Simulation summary

DFT-r2SCAN run on Sc3Mn2Co7 (R-3m) finished: mean Bader charge (Sc) = 1.52 e, mean Bader charge (Mn) = 0.05 e, mean Bader charge (Co) = -0.67 e
DFT-r2SCAN run on bcc Cr finished: wavelength (dip in reflectance) = 470 nm, reflectance (dip in reflectance) = 49 %
DFT-r2SCAN run on FeNiSi4 (R-3m) finished: elastic constant (C11) = 299 GPa, elastic constant (C12) = 137 GPa, elastic constant (C13) = 122 GPa, elastic constant (C33) = 321 GPa, elastic constant (C44) = 66.7 GPa, elastic constant (C14) = -24.7 GPa
DFT-r2SCAN run on hexagonal SrNb3S6 (No. 193) finished: wavelength (dip in reflectance) = 390 nm, reflectance (dip in reflectance) = 34 %
DFT-r2SCAN run on orthorhombic BaCaCd2F8 (No. 47) finished: nearest neighbours (Ca–F) = 2.34 Å, nearest neighbours (Cd–F) = 2.35 Å, nearest neighbours (Ba–F) = 2.55 Å
DFT-r2SCAN run on cubic Ba3Pd4Ga4 (No. 217) finished: mean Bader charge (Ba) = 1.20 e, mean Bader charge (Pd) = -0.83 e, mean Bader charge (Ga) = -0.07 e
DFT-r2SCAN run on tetragonal Fe3Pd2 (No. 123) finished: mean Bader charge (Fe) = 0.39 e, mean Bader charge (Pd) = -0.59 e
r2SCAN+rVV10 shifted to the HSE06 gap run on Na3Ag3MgBr8 (R-3m) finished: onset of direct absorption at 1 per μm = 4.61 eV, calculated onset above band gap = 0.80 eV, onset of direct absorption at 10 per μm = 5.37 eV, direct absorption at 589 nm = 0.00 per μm, efficiency of an ideal solar cell 0.5 μm thick by direct absorption = 0.0 %
r2SCAN+U shifted to the HSE06 gap run on monoclinic BiMnTeO6 (No. 14) finished: refractive index at 589 nm (nearly perpendicular to the ab plane) = 2.17, refractive index at 589 nm (along b) = 2.21, refractive index at 589 nm (at 4° from a) = 2.26
DFT-r2SCAN run on tetragonal Ti3NiZn2 (No. 123) finished: interband ε2 (0.5 eV) = 41, interband ε2 (0.75 eV) = 35, interband ε2 (1 eV) = 33, interband ε2 (1.25 eV) = 32, interband ε2 (1.5 eV) = 25, interband ε2 (2 eV) = 20
DFT-r2SCAN run on L12 FePt3 (No. 221) finished: states at the Fermi level per eV per atom of its element (Fe 3d) = 0.43, states at the Fermi level per eV per atom of its element (Pt 5d) = 0.76
DFT-r2SCAN run on ScMnPd14 (P4/mmm) finished: calculated band gap = 0.00 eV
r2SCAN shifted to the HSE06 gap run on trigonal Ba3Ho2WO9 (No. 164) finished: refractive index at 589 nm (across c) = 2.09, refractive index at 589 nm (along c) = 2.10
r2SCAN shifted to the HSE06 gap run on La2HTe2F (P-6m2) finished: refractive index at long wavelengths = 2.71, electronic permittivity = 7.32, refractive index at 589 nm = 2.98, birefringence at long wavelengths = 0.121, birefringence at 589 nm = 0.125, onset of direct absorption at 1 per μm = 2.45 eV
DFT-r2SCAN run on monoclinic Cs3Eu(AsO4)2 (No. 11) finished: nearest neighbours (As–O) = 1.66 Å, nearest neighbours (Eu–O) = 2.30 Å, nearest neighbours (Cs–O) = 2.89 Å
r2SCAN + spin-orbit coupling run on tetragonal Ti2CoIn (No. 123) finished: orbital moments (spins along c, Ti) = -0.003 μB, orbital moments (spins along c, Co) = 0.044 μB, orbital moments (spins along a, Ti) = -0.008 μB, orbital moments (spins along a, Co) = 0.049 μB